DFT results

When a (213) slab of AgCu2GeTe4 [I-42m] is calculated with r2SCAN+rVV10, the surface energy σ is 0.56 J m-2.

When the (112) surface of YNi4In6 [I-42m] (no spin) is calculated with r²SCAN, the surface energy σ is 1.28 J m-2.

When the (02-27) surface of Ra3In4O9 [R-3m] is calculated with r²SCAN (remark: may be polar), the surface energy σ is 1.02 J m-2.

We ran r²SCAN on the (101) surface of BaGa2GeS6 [P1] (remark: perhaps lowered by a distortion) and found that its surface energy σ is 0.47 J m-2.